Simulation summary

BaAlGeH (P3m1), -0.8% uniaxial strain along [0001]
functional: PBEsol
bulk modulus: 52 GPa

zinc-blende InP (F-43m), -1.5% uniaxial strain along [111]
functional: GFN1-xTB (tight binding)
energy relative to the unstrained cell: 1.584 meV/atom
uniaxial stress, positive in tension: -1.276 GPa

ZnInGaSe$_{4}$ (I-4, #82)
functional: PET-OMAD-S (machine-learned potential)
bulk modulus: 37 GPa

TaNb$_{2}$CN$_{2}$ (P-6m2, #187)
functional: r²SCAN
resistivity at 300 K: 20.5 μΩ cm

smithsonite (ZnCO3) (R-3c)
functional: PBEsol
shear modulus (Hill average): 54.72 GPa
Young's modulus (Hill average): 144.2 GPa
elastic constant C11: 257.1 GPa
elastic constant C12: 117.2 GPa
elastic constant C13: 82.35 GPa

face-centered cubic gold
functional: r²SCAN
density of states within about 0.2 eV of the Fermi level: 0.271 states/eV per atom
mean Fermi velocity: 14.21 10⁵ m/s
Drude plasma energy (mean over directions): 9.138 eV
resistivity times mean free path, ρλ (mean over directions): 8.517 10⁻¹⁶ Ω m²
experimental value: plasma energy = 9 eV (approximate, Drude plasma energy)

elemental tantalum (Im-3m, #229), (001) plane strained biaxially by -1%
functional: PBEsol
density: 17.14 g/cm³
mean distance to the nearest neighbour: 2.835 Å
shortest distance from Ta to its first shell of neighbours: 2.835 Å
longest distance from Ta to its first shell of neighbours: 2.835 Å
strain normal to the (001) plane: 1.252 %
experimental value: unstrained Ta (cubic, Im-3m): density = 16.6 g/cm³

A15 V$_{3}$Ir
functional: BLYP
density of states within about 0.2 eV of the Fermi level: 0.675 states/eV per atom